ωB97X-D3(BJ) gives the gas-phase oxidative addition Pt(acac)2 + NH3 → PtH(acac)2(NH2) (acac: acetylacetonate) (remark: a species has a lower, rearranged form) a Hirshfeld partial charge on Pt in the reaction product of 0.59 e.

ωB97X-D3(BJ) gives the gas-phase insertion Pt(CH3)3Cp + SiH2 → Pt(SiH2CH3)(CH3)2Cp a Hirshfeld partial charge on Pt in the reaction product of 0.40 e and a Hirshfeld partial charge on Si in the reaction product of 0.20 e.

ωB97X-D3(BJ) predicts that the gas-phase oxidative addition of SiH2Cl2 to PtCl2(CO) to form PtH(SiHCl2)Cl2(CO) (remark: a species has a lower, rearranged form) has a Hirshfeld partial charge on Pt in the reaction product of 0.34 e.

ωB97X-D3(BJ) predicts that the gas-phase oxidative addition of H2O to Pt(PF3)3 to form PtH(OH)(PF3)3 (remark: a species has a lower, rearranged form) has a Hirshfeld partial charge on Pt in the reaction product of 0.15 e.